Simulation summary

PBEsol+DMFT run on NaTi2O4 in Fd-3m finished: max. long-lived d moment (PM state) = 0.214 μB, max. d-shell μ_inst = 1.248 μB, m*/m_band = 1.446
PBEsol+DMFT run on TiIn2FCl4 in P4/mmm, No. 123 finished: max. long-lived d moment (PM state) = 0.981 μB, max. d-shell μ_inst = 1.320 μB
PBEsol+DMFT run on AuPt6Fe in I4/mmm, No. 139, constrained to the FePt6Cu lattice finished: max. long-lived d moment (PM state) = 2.900 μB, max. d-shell μ_inst = 3.044 μB
PBEsol+DMFT run on La3TiAl2O9 in P-3m1, at 6 GPa finished: max. long-lived d moment (PM state) = 0.893 μB, max. d-shell μ_inst = 1.363 μB
PBEsol+DMFT run on CsCl-type RuV finished: max. long-lived d moment (PM state) = 0.440 μB, max. d-shell μ_inst = 1.887 μB, m*/m_band = 1.383
PBEsol+DMFT run on Cr5ScN6 in C2/m, No. 12, external pressure of 4 GPa finished: max. long-lived d moment (PM state) = 2.782 μB, max. d-shell μ_inst = 3.007 μB
PBEsol+DMFT run on ordered MnGa0.5Al0.5 in P4/mmm, No. 123 finished: max. long-lived d moment (PM state) = 1.965 μB, max. d-shell μ_inst = 2.595 μB
PBEsol+DMFT run on MoCu2Cl6 in R-3, No. 148, biaxial ε∥ = -1.5%, (0001) plane (remark: doubtful: the run may have ended in a false, metastable or unconverged electronic or spin state) finished: max. long-lived d moment (PM state) = 2.032 μB, max. d-shell μ_inst = 2.516 μB
PBEsol+DMFT run on IrRh2Fe3Pd2 in Fmmm finished: max. long-lived d moment (PM state) = 2.657 μB, max. d-shell μ_inst = 2.844 μB
PBEsol+DMFT run on ordered V3Te0.5Se0.5 in P-3, No. 147 finished: max. long-lived d moment (PM state) = 0.163 μB, max. d-shell μ_inst = 1.887 μB, m*/m_band = 1.264
PBEsol+DMFT run on CoTe5 in Cmmm, No. 65 finished: max. long-lived d moment (PM state) = 0.526 μB, max. d-shell μ_inst = 1.381 μB, m*/m_band = 1.560
PBEsol+DMFT run on Pb3Ru4Mn in I4/mmm, No. 139, biaxial ε∥ = +1.6%, (001) plane finished: max. long-lived d moment (PM state) = 3.895 μB, max. d-shell μ_inst = 4.011 μB
PBEsol+DMFT run on GaFeCr2N in P4/mmm, No. 123 finished: max. long-lived d moment (PM state) = 1.838 μB, max. d-shell μ_inst = 2.703 μB, m*/m_band = 4.098
PBEsol+DMFT run on Co8Ir in I4/mmm, No. 139, external pressure of 8 GPa finished: max. long-lived d moment (PM state) = 0.522 μB, max. d-shell μ_inst = 1.558 μB, m*/m_band = 1.811
PBEsol+DMFT run on BiNi2GaO6 in R3 finished: max. long-lived d moment (PM state) = 1.800 μB, max. d-shell μ_inst = 1.869 μB
PBEsol+DMFT run on InCuIrTi in F-43m, No. 216 finished: max. long-lived d moment (PM state) = 0.183 μB, max. d-shell μ_inst = 1.579 μB, m*/m_band = 1.115
PBEsol+DMFT run on AlNi3Co4 in P2/m, No. 10 finished: max. long-lived d moment (PM state) = 1.074 μB, max. d-shell μ_inst = 1.684 μB, m*/m_band = 2.246
PBEsol+DMFT run on VLuPO in Pmma, No. 51 finished: max. long-lived d moment (PM state) = 2.804 μB, max. d-shell μ_inst = 2.990 μB
PBEsol+DMFT run on Pt3Fe5Mn2 in P2/m, No. 10 finished: max. long-lived d moment (PM state) = 2.311 μB, max. d-shell μ_inst = 2.859 μB
PBEsol+DMFT run on CuLaO3 in R-3c, No. 167 finished: max. long-lived d moment (PM state) = 0.107 μB, max. d-shell μ_inst = 0.941 μB, m*/m_band = 1.317
PBEsol+DMFT run on CuZnGa2In2O8 in Pm, No. 6, uniaxial strain ε = +1% along [010] finished: max. long-lived d moment (PM state) = 0.927 μB, max. d-shell μ_inst = 0.967 μB
PBEsol+DMFT run on Sr3MnN3 in P63/m, -1% biaxial strain in the (0001) plane finished: max. long-lived d moment (PM state) = 1.773 μB, max. d-shell μ_inst = 2.323 μB, m*/m_band = 3.218
PBEsol+DMFT run on Ni, (110) biaxial strain, ε∥ = +1.5%, ε⊥ = 0 finished: max. long-lived d moment (PM state) = 0.328 μB, max. d-shell μ_inst = 1.041 μB, m*/m_band = 2.308
PBEsol+DMFT run on NbW3S3Se5 in P3m1 finished: max. long-lived d moment (PM state) = 0.221 μB, max. d-shell μ_inst = 1.691 μB, m*/m_band = 1.119